First-principles data

- monoclinic Ga4AlIn3As6Sb2 (Cm): PBEsol+D3(BJ) (remark: doubtful: it includes the strain energy of another functional's geometry) formation energy referenced to the Cmm2 phases of Ga2Al2As3Sb and Ga2In2As3Sb 4.909 meV atom⁻¹